DFT results

At the LDA on r2SCAN+rVV10 geometries level, I41/amd TiO<sub>2</sub> (anatase) as a freestanding (101) slab 6 cation layers thick (2×1 cell, bare, doped with 2 La for Ti and 1 O vacancy per 39 Å² cell, dopants in the outermost cation layer) (remark: not checked against measurements) shows a solution energy (taking up hexagonal La2O3 and giving off rutile TiO2) of 0.368 eV per La and a change in vacuum-level offset upon doping (face nearer the dopants minus far face) of -1.05 eV.
At the one-shot HSE06 on r2SCAN+rVV10 orbitals and geometries level, a freestanding (001)-oriented monoclinic ZrO<sub>2</sub> (P21/c) thin film with a thickness of 6 cation layers (2×1 cell, bare, doped with 1 La for Zr and 1 interstitial H per 54 Å² cell, dopants in the outermost cation layer) (remark: not checked against measurements) shows a dissolution energy of hexagonal La<sub>2</sub>O<sub>3</sub> together with H<sub>2</sub>O (displaced host cations form monoclinic ZrO<sub>2</sub>) of -1.801 eV per La.